- NiAl3 in C2/m: WC density of states within about 0.2 eV of the Fermi energy 0.466 states/eV per atom
- Cd5HgS3Te3 in #156, Bi at the Te position (site 2 of 3), site fraction 1/9: DFT (PBEsol) (remark: doubtful: the moment doesn't fit the electron count, so bands are partly filled on this k-mesh) total spin magnetic moment of the cell 0.620 μB, largest local magnetic moment (spin contribution) 0.102 μB
- SrBiO2I(100) surface in #63, 5.9 Å slab: DFT (PBEsol) surface formation energy 0.74 J/m2
- Fe3Ag intermetallic in #221: EAM (force field) atomic volume 13.8 Å3/atom
- rock salt PbTe(001) surface, 16.1 Å slab: optB88-vdW surface formation energy 0.35 J/m2
- Zr3Al intermetallic in #221, (111)-oriented surface, 7.6 Å slab: BLYP density of states within about 0.2 eV of the Fermi energy 1.771 states/eV per atom
- AuCuSn2 intermetallic in #164, (11-20)-oriented surface, 4.2 Å slab: DFT (PBEsol) work function 4.53 eV
- Ag2CdHgAs2S6 in P1: PET-OMat-S (machine-learned potential) atomic volume 23.6 Å3/atom